- F elimination from adsorbed SiClF2 to adsorbed SiClF on Si-terminated ZrSi2(021) (lattice axes c < a < b): rev-vdW-DF2 (remark: this method missed its lab check) intrinsic activation energy of the surface step, from the adsorbed reactant 0.92 eV
- diamond cubic elemental silicon (space group No. 227), sulfur-tellurium pair (S_Si–Te_Si), charge +1, spin 1/2, about Cs symmetry, nucleus: Si with 4 Si at 2.35 to 2.37 Å, 5.87 Å from the atom with the most spin, mean of 2 alike: PBEsol on HSE06 geometries (remark: probably depends on the cell's size; sensitive to the k-mesh; the isotropic part lacks core polarization) ²⁹Si isotropic hyperfine coupling constant -15.0 MHz, ²⁹Si anisotropic HFCC A_aniso (A∥ = A_iso + 2A_aniso) -0.38 MHz
- adsorbate-free Ta(110) surface, ordered monolayer of the carboxylic acid C7H6O2 (R-COOH → RCOO* + ½ H2, R = phenyl), 2-molecule cell, 4.35 molecules/nm²: r2SCAN+rVV10 on rev-vdW-DF2 geometries (remark: not checked against measurements) work function of the unfunctionalized surface 5.00 eV
- reaction CH3CH(CH3)OH* → CH3CH(CH3)O* + H* on C54-TiSi2(131): non-spin-polarized r2SCAN+rVV10//rev-vdW-DF2 (remark: the same calculation in rev-vdW-DF2 missed its lab check; these minima needn't be the lowest) E_a,fwd (from the adjacent pre-TS minimum) 0.499 eV, E_TS − E(local minimum just after the TS) 1.296 eV